We ran rVV10 on B2 Ni2 Zr1 (space group I4/mmm) and found that its formation energy from the elements is -0.58 eV per atom. When Au1 Ge1 Mg1 Si1 Sr1 (space group C222_1) is calculated with DFT-HSE06, the formation energy from the elements is -0.51 eV per atom. We ran r2SCAN+D3(BJ) on Ga3 In3 S3 Se1 Te2 (space group P31m) and found that its formation energy from the elements is -0.54 eV per atom. We ran WC on KNa2P (space group R3m) (remark: doubtful: it includes the strain energy of another functional's geometry) and found that its formation energy from the elements is -0.27 eV per atom. When Br2 I1 K2 Na1 (space group Immm) is calculated with DFT-HSE06, the formation energy from the elements is -1.76 eV per atom. We ran DFT-HSE06 on Rh3PtAl4 (space group Pmmm) and found that its formation energy from the elements is -1.28 eV per atom. We ran DFT-r2SCAN on CdHgZn6Se8 (space group P3m1) and found that its formation energy from the elements is -0.74 eV per atom. When Al2 S1 Se2 (space group Cm) is calculated with rVV10, the formation energy from the elements is -0.93 eV per atom. When Ca2 Ir1 Pt3 (space group R-3m) is calculated with PET-OMat-S (machine-learned potential), the formation energy from the elements is -0.82 eV per atom. When Br6 In1 Rb1 Sn1 (space group P312) is calculated with vdW-DF-cx, the formation energy from the elements is -1.36 eV per atom. We ran MS-PBEl on As1 Ba1 Bi1 O6 (space group P312) and found that its formation energy from the elements is -1.51 eV per atom. We ran PET-OMAD-S (machine-learned potential) on Cd3 Mg2 S6 Zn1 (space group C222) and found that its formation energy from the elements is -0.92 eV per atom. We ran DFT-HSE06 on Ba2 Ge1 Mn4 Pb3 (space group Amm2) (remark: not the ground state) and found that its formation energy from the elements is -0.33 eV per atom. We ran PET-OMAD-S (machine-learned potential) on Ca3 Sn1 Te4 (space group I-42m) and found that its formation energy from the elements is -0.98 eV per atom. We ran DFT-PBEsol on CdLaPt2Al2 (space group P-3m1) and found that its formation energy from the elements is -0.84 eV per atom. We ran DFT-PBEsol on Ga4AsSb3 (space group Pmm2) and found that its formation energy from the elements is -0.15 eV per atom.